Simulation summary

Calculations on monoclinic Sn2GeSi3N8 (Pm) with GGA-PBE yield a formation enthalpy of -0.35 eV per atom. Calculations on rhombohedral InGa3O6 (R3) with PBE+D3(BJ) (remark: doubtful: it includes the strain energy of another functional's geometry) yield a formation enthalpy of -1.77 eV per atom. With PET-OMat-S+D3(BJ) (machine-learned potential), we obtain for trigonal InGaSe2 (P3m1) a formation enthalpy of -0.50 eV per atom. With PBE+D4, we obtain for rhombohedral InSbTe3 (R3m) (remark: doubtful: it includes the strain energy of another functional's geometry) a formation enthalpy of -0.19 eV per atom.